Formula	Case	Method	Remark	Result
H_i near the Si<sub>3</sub>N<sub>4</sub>/GaN(1-100) interface	5.8 Å into the GaN from interface 2, bonded to 1 Ga + 1 N at charge +1, bonded to 3 Ga at charge -1	DFT-r2SCAN	one site in one model; the same calculation in HSE06 missed its lab check	+1/-1 CTL relative to the GaN VBM 2.18 eV
O_i near the Al<sub>2</sub>O<sub>3</sub>/GaN(0001) interface	at 2.9 Å from interface 2 into amorphous Al<sub>2</sub>O<sub>3</sub> (GaN (000-1), N face, against Al<sub>2</sub>O<sub>3</sub>), q = 0: bonded to 2 Al + 1 O, q = -2: bonded to 4 Al	HISS	one site in one model; its depth differs with its charge; the same calculation in HSE06 missed its lab check	0/-2 CTL relative to the GaN VBM 1.38 eV